[r²SCAN, for the best-conducting or the mean polarisation] LiCuAl2 in Cmmm (remark: above a zero of ε1 at 1.19 eV that is too damped to count): first plasmon energy E_p (best-conducting or mean polarisation) = 14.61 eV
[r²SCAN, for the best-conducting or the mean polarisation] ScTi3N4 in Pm-3m (remark: above a zero of ε1 at 2.34 eV that is too damped to count): first plasmon energy E_p (best-conducting or mean polarisation) = 13.19 eV
[r²SCAN, for the best-conducting or the mean polarisation] LiMgPd in P4/nmm: first plasmon energy E_p (best-conducting or mean polarisation) = 7.88 eV
[r²SCAN, for the best-conducting or the mean polarisation] Na2Li2Cu4S5 in R-3m: first plasmon energy E_p (best-conducting or mean polarisation) = 1.84 eV